Crystal; Space group; Case; Method; Mean atomic volume [Å3/atom]
CoNi3Sn2; P-3m1, No. 164; -2.4% biaxial strain in the (0001) plane; PET-OMat-S (machine-learned potential); 13.4